Q: What does PBE0-D3(BJ) on r2SCAN+rVV10 geometries give for the reaction Si-Si + H2S → Si-SH + H-Si of one molecule with one Si-Si bond in hydrogenated amorphous silicon carbide (SiC:H) with 42% H (modelled as Si40C44H60) (at one 2.39 Å bond picked as typical, with the attacked Si bonded to 1 H, 2 C and 1 Si, and the leaving Si to 2 C and 2 Si at angles of 95°, 115° and 130° to the bond) (remark: not checked against measurements; the glass is a bond-switching model)?
A: The insertion energy of the intact molecule from the gas phase to a site beside the bond in the empty glass is 0.14 eV.

Task: estimate the rev-vdW-DF2 on r2SCAN+rVV10 geometries result for the reaction Si-O + NH3 → Si-NH2 + H-O of one molecule with one Si-O bond in HfSiO4 in the amorphous state (at one 1.62 Å bond picked as typical, with the attacked Si bonded to 4 O, and the leaving O to 2 Si at an angle of 138° to the bond) (remark: not checked against measurements; a learned potential made the glass; other bonds change too; the search is unsure in glasses with a metal).
Answer: insertion energy of the intact molecule from the gas phase to a site beside the bond in the empty glass -0.01 eV

Q: What does r2SCAN+rVV10 give for the reaction B-C + CH3OH → B-OCH3 + H-C of one molecule with one B-C bond in amorphous SiBCN with 8% H (modelled as Si28B24N54C8H10) (at one 1.6 Å bond picked as typical, with the attacked B bonded to 2 N and 1 C, and the leaving C to 2 B and 2 Si at angles of 92°, 118° and 121° to the bond) (remark: not checked against measurements; the glass is a bond-switching model; other bonds change too; this glass's gap and easiest reactions may be those of defects)?
A: The insertion energy of the intact molecule from the gas phase to a site beside the bond in the empty glass is -1.04 eV.

Q: What does r2SCAN+rVV10 give for the reaction Si-OH + H2S → Si-SH + H2O of one molecule with one Si-OH bond in amorphous SiO2 with one OH group to six Si (modelled as Si36O75H6) (at one 1.62 Å bond picked for a low product, with the attacked Si bonded to 4 O, and the leaving O to 1 H and 1 Si at an angle of 118° to the bond) (remark: not checked against measurements; the glass is a bond-switching model)?
A: The insertion energy of the intact molecule from the gas phase to a site beside the bond in the empty glass is -0.65 eV.

Task: estimate the r2SCAN+rVV10 result for the reaction Ge-S + NH3 → Ge-NH2 + H-S of one molecule with one Ge-S bond in amorphous GeS2 (at one 2.22 Å bond picked as typical, with the attacked Ge bonded to 4 S, and the leaving S to 2 Ge at an angle of 100° to the bond) (remark: not checked against measurements; a learned potential made the glass; other bonds change too).
Answer: insertion energy of the intact molecule from the gas phase to a site beside the bond in the empty glass -0.11 eV